At the TASK level, orthorhombic Be1 Mg1 O4 Pt1 [Pnma] shows a computed E_gap of 2.94 eV.

At the r2SCAN+rVV10 level, rhombohedral As8 Ca4 Sn2 Th3 [R3̄m] shows a cell volume per atom of 26.8 Å³ per atom.

According to DFT-r2SCAN, monoclinic ordered Sn₀.₂₅Ge₀.₆₂₅Si₀.₁₂₅ [C2/m] has a computed minimum direct band gap of 0.72 eV and a computed band gap including spin-orbit coupling of 0.58 eV.

According to DFT-HSE06, tetragonal Ba1 Hf2 O6 Sr1 [P4/mmm] has a computed minimum direct band gap of 5.50 eV and a computed band gap including spin-orbit coupling of 5.18 eV.